HSE06 hybrid DFT run on cubic O7 Sn1 V2 (space group Pa-3, cubic) finished: calculated band gap = 4.41 eV
Boltzmann equation in r2SCAN, with P's mass set to 9 run on ZnGeAsP (space group I212121), temperature: 300, mass of: P, mass: 9.0 finished: relative coherence contribution to the lattice thermal conductivity at 300 K (BTE, r2SCAN, one element's mass changed) = 0.00 %, Γ_4ph/Γ_total of heat-carrying phonons at 300 K (r2SCAN, BTE, mass of one element changed) = 7.0 %, κ-weighted median phonon MFP at 300 K with mass substitution on one element (Boltzmann transport, r2SCAN meta-GGA) = 289.9 nm, lattice thermal conductivity along the a axis at 300 K from the Boltzmann transport equation in r2SCAN with the atomic mass of one element changed = 22.26 W m-1 K-1, κL along b at 300 K (r2SCAN, phonon BTE, modified mass for one element) = 23.38 W m-1 K-1, r²SCAN Boltzmann transport lattice thermal conductivity κ_lat along c at 300 K with an artificial mass for one element = 21.81 W m-1 K-1
r2SCAN, from the elastic constants run on ScB3O6 (space group C2) finished: longitudinal elastic wave velocity of the polycrystalline aggregate = 6.74 km s⁻¹, transverse elastic wave velocity vt of the polycrystalline material = 3.20 km s⁻¹, θD from the elastic constants Cij = 394 K
r2SCAN meta-GGA run on tetragonal Gd1 In7 Pt2 (space group I4/mmm, tetragonal) finished: bulk modulus B0 = 84 GPa